Cd2Si2As3I3 (Cm) by DFT-PBEsol (remark: doubtful) → electronic density of states near the Fermi level (within about 0.2 eV) 0.205 states/eV per atom